Calculated properties

wurtzite GaN with Mg on 8.33% of the cation sites and O on 8.33% of the anion sites (stress-free, one quasi-random Ga44Mg4N44O4 cell) was studied in HSE06 on r²SCAN+rVV10 geometries (remark: this method missed its lab check), where its computed band gap (counting any defect levels) equals 3.19 eV. NaCl-type MgO with 4 Sr substituted for Mg per 16 formula units (one quasi-random cell, stress-free, space group Cm) was studied in DFT-LDA (remark: not checked against measurements), where its computed band gap equals 3.25 eV. Within HSE06 on r²SCAN+rVV10 geometries, Al-doped, O-deficient tetragonal HfO2 (P42/nmc) with Al on 6.25% of cation sites and compensating vacancies on 1.56% of O sites (clamped to the polar phase's (001) plane at 0% biaxial strain, in its own lowest orientation, one quasi-random Hf30Al2O63 cell) (remark: not checked against measurements; the tetragonal cell is distorted, and is tetragonal only on average) is found to have a computed band gap (counting any defect levels) of 5.88 eV. P21/c HfO2 with 6.25% of the cations replaced by Si (clamped to the polar phase's (111) plane at -3% biaxial strain, in its own lowest orientation, one quasi-random Hf30Si2O64 cell) was studied in DFT (PBEsol) (remark: not checked against measurements; the monoclinic phase is strongly distorted), where its computed band gap (counting any defect levels) equals 4.37 eV. wz-AlN:Mg,Si with 16.7% Mg and 16.7% Si as percentages of all cation sites ((0001) film at +2% biaxial strain, one quasi-random Al32Mg8Si8N48 cell) was studied in DFT (r2SCAN) (remark: the same calculation in HSE06 missed its lab check), where its computed band gap (counting any defect levels) equals 3.35 eV. a perovskite SrTiO3/SrZrO3 (111) superlattice (1 and 3 cation planes in turn, stress-free, space group P21/c) was studied in HSE06 on r²SCAN+rVV10 geometries (remark: not checked against measurements), where its computed band gap equals 4.60 eV. Within HSE06 on r²SCAN+rVV10 geometries, monoclinic (P21/c) ZrO2 with Ti on 37.5% of the cation sites (stress-free, one quasi-random Zr20Ti12O64 cell) (remark: not checked against measurements) is found to have a computed band gap (counting any defect levels) of 4.36 eV. monoclinic (P21/c) Hf0.5Zr0.5O2 with Y on 6.25% and Ti on 3.12% of cation sites and compensating vacancies on 1.56% of O sites (stress-free, one quasi-random Zr15Hf14Y2TiO63 cell) was studied in HSE06 on r²SCAN+rVV10 geometries (remark: not checked against measurements), where its computed band gap (counting any defect levels) equals 4.34 eV.